Task: estimate the r²SCAN+rVV10 result for BiY2O2 (space group I4/mmm).
Answer: magnetic moment per atom 0.00 μB/atom

Q: What does r2SCAN give for PtPd2Rh4 (space group R-3m)?
A: The mass density is 13.61 g cm⁻³, the energy relative to competing phases is 12 meV/atom, the cohesion energy is 5.09 eV atom⁻¹ and the electronic DOS g(EF) is 1.37 per eV per atom.

Q: What does r2SCAN give for Mg4KP3 (space group P4/mmm)?
A: The E_form is -0.78 eV atom⁻¹.

Q: What does r²SCAN+rVV10 give for the (100) surface of NaSiSe2 (space group P-1)?
A: The surface energy γ is 0.27 J/m^2.

Task: estimate the HSE06 result for TcWTa2Y12O28 (space group P2).
Answer: calculated VBM–CBM gap 2.77 eV

Q: What does PBEsol give for Ga2Ti8Sb3N4 (space group R3)?
A: The E_form is -1.16 eV atom⁻¹.

Task: estimate the HSE06 result for InLaS2 (space group R-3m).
Answer: calculated VBM–CBM gap 2.16 eV

Q: What does r2SCAN give for RhPrS3 (space group R-3)?
A: The mass density is 5.12 g cm⁻³ and the energy relative to competing phases is 233 meV/atom.

Task: estimate the r2SCAN result for Heusler SnMnPd2.
Answer: area-averaged γ of the equilibrium crystal shape (ECS) 1.14 J/m^2, flatness of the Wulff construction 1, elongation of the crystal's equilibrium form 1, equilibrium morphology sphericity 0.93 and E_form (5 nm NP) -0.380 eV atom⁻¹

Task: estimate the HSE06 result for Mg5Lu2O8 (space group I4/mmm).
Answer: calculated minimum vertical gap between the valence and conduction bands 5.34 eV

Task: estimate the r²SCAN+U+rVV10 result for Al5Cu5SiO12 (space group Pm).
Answer: modulus of elasticity in shear 69 GPa and modulus of elasticity 177 GPa

Task: estimate the r²SCAN+rVV10 result for the (12-32) surface of TlSbF6 (space group R-3).
Answer: surface energy γ 0.26 J/m^2